First-principles data

Calculations on a Ta_Cd center in ilmenite-type SnCdO₃ (1 of 8 replaced) with r²SCAN-L yield a substitutional energy of -1.29 eV.
With optPBE-vdW, we obtain for a Pb_As center (site 1 of 2) in Hf₂As in P31m (1 of 9 replaced) a substitutional energy of 2.82 eV.
With optB88-vdW, we obtain for a P_Te center (site 1 of 2) in ZnY₆Te₃S₂ in C2/m (1 of 9 replaced) an average DOS within approximately ±0.4 eV of the Fermi level of 0.434 states/eV per atom.
Calculations on a V_Ba× center in PdMg₄Ba in Pmma (supercell size: 24 atoms, reference: pure elements) with SG4 (remark: doubtful: it includes the strain energy of another functional's geometry) yield an energy of formation of 2.33 eV.
With optB86b-vdW, we obtain for a Sn_Ga center in GaNiPt₂ in P4/mmm (1 of 8 replaced) an average DOS within approximately ±0.4 eV of the Fermi level of 0.765 states/eV per atom, a spin polarization near EF of -16.25 % and a largest atomic spin magnetic moment of 0.410 Bohr magnetons.
With PBEsol, we obtain for the (110) CuPt₅Co₄ surface in P4/mmm (7.6 Å thick film) a work function φ of 5.22 eV.
Calculations on the (11-20) AlTaN₂ surface in P3m1 (7.8 Å thick film) with AM05 (remark: doubtful: it includes the strain energy of another functional's geometry) yield a surface energy γ of 1.39 J/m².
With r2SCAN, we obtain for a Ni_Mo× center in Ni₇Mo in Fm-3m (32-atom supercell, Ni-rich conditions) an energy of formation of -0.14 eV.
With HSE06, we obtain for the (110) InMgLi₂ surface in Fm-3m (7.0 Å thick film) (remark: doubtful: it includes the strain energy of another functional's geometry) a surface energy γ of 0.74 J/m².
Calculations on Ga₅In₂As₂Sb₅ in Imm2 with r2SCAN yield a cell parameter a of 4.321 Å, a b of 30.37 Å and a lattice constant c of 6.129 Å.
Experimentally, CdS (phase not stated) has a band gap of 2.42 eV (direct, bulk). Calculations on CdS in Cm with HSE06 yield a computed maximum gap around the Fermi energy of 2.164 eV and a computed highest occupied to lowest unoccupied eigenvalue gap of 2.164 eV.
With HSE06, we obtain for a neutral S vacancy (site 2 of 2) in CsScS2 in R3m (28-atom cell) (remark: doubtful: the moment doesn't fit the electron count, so bands are partly filled on this k-mesh) a computed maximum gap around the Fermi energy of 2.245 eV, a computed highest occupied to lowest unoccupied eigenvalue gap of 0.000 eV, a net spin magnetisation per cell of 0.750 Bohr magnetons and a largest atomic spin magnetic moment of 0.064 Bohr magnetons.
Calculations on Pt₂SeSO₈ in Amm2 with PBE0-1/3 yield a mean atomic volume of 11.6 Å³/atom.
With PBEsol, we obtain for a neutral Ag-on-Au antisite in Mg3AuAg2 in P-3m1 (36-atom cell, from the pure elements) an energy of formation of 0.78 eV.
Calculations on the (100) surface of Hf2WGa2 in P4/mbm (13.8 Å film) with r²SCAN+rVV10 yield a work function φ of 4.25 eV.
With MS-B86bl, we obtain for Cs substituting for K in KAuBr6 in P-1 (1 in 4) (remark: doubtful: it includes the strain energy of another functional's geometry) a substitutional energy of -0.27 eV.